Simulation summary

1. WSi (space group Cmmm): DFT (LDA) average volume per atom 14 Å3/atom
2. Fe₄Ni₃ (space group #71): SevenNet-l3i5 (machine-learned potential) lowest zone-centre optic mode frequency (negative when imaginary) 76.00 cm^-1